Compound	Space group	Case	Theory	Remark	Result
K2CdSiTe4	Fmm2	-	r2SCAN meta-GGA	-	heat of formation -0.72 eV per atom
La2Co17	R-3m	-	HSE06 hybrid DFT	-	average DOS within approximately ±0.4 eV of the Fermi level 0.305 states/eV per atom; spin polarisation near the Fermi level -31.30 %; largest local magnetic moment (spin contribution) 2.107 μ_B
GaBAs2	Aem2	-	r2SCAN+rVV10	-	heat of formation 0.26 eV per atom
TiGe2	I4/mmm	-	WC	-	heat of formation -0.34 eV per atom
SrPbGeSe4	Ama2	-	MN12-SX	-	threshold energy for strong absorption (10 per micrometer) 2.623 eV; reflectivity at 589 nm 26.91 %; refractive index at a wavelength of 589 nm 3.156; k at 589 nm 0.003; refractive index at a wavelength of 193 nm 1.948; k at 193 nm 1.966
SnZnSSe	P3m1	+1% (0001) biaxial strain	rev-vdW-DF2	-	volume per atom 26.3 Å³/atom
Ag2CuAl5	Cmmm	-0.75% (010) biaxial strain	DFT-LDA	-	average DOS within approximately ±0.2 eV of the Fermi level 0.328 states/eV per atom
C10H4Cl2N2S	P-1	-	r2SCAN+D3(BJ)	doubtful	effective mass of electrons 2.57 m0
Mo2AlN	P63/mmc	on the lattice of Mo2CrN	r2SCAN meta-GGA	-	mean nearest-neighbor separation 2.317 Å; mean bond length between the Al site and its 12 nearest neighbours 2.818 Å
post-perovskite MgGeO3	-	-	r2SCAN meta-GGA	-	harmonic mean of the directional hole effective masses 1.664 m0
Co2Pt2Ni3	C2/m	-	DFT (PBEsol)	-	lowest optical-branch frequency at the BZ center (negative for an imaginary mode) 107.2 cm-1
Rh4Ni3	Cm	at 7.5 GPa	DFT (PBEsol)	-	volume per atom 12.0 Å³/atom
BaEu2Cu6Al3	C2/m	+2.4% biaxial strain in the (010) plane	DFT (PBEsol)	-	average DOS within approximately ±0.4 eV of the Fermi level 1.461 states/eV per atom; spin polarisation near the Fermi level 64.98 %; largest local magnetic moment (spin contribution) 6.780 μ_B; mean in-plane stress σ∥ (positive = tensile) 2.578 GPa
ReTe2Cl12	P-1	uniaxially strained by +1.2% along [001]	r2SCAN-L	-	largest local magnetic moment (spin contribution) 2.217 μ_B
C2H6Br5SeTa	Cmc21	-	rVV10	-	heat of formation -0.60 eV per atom
SnAg2SbBi2	Cm	-	rev-vdW-DF2	doubtful: it includes the strain energy of another functional's geometry	heat of formation 0.12 eV per atom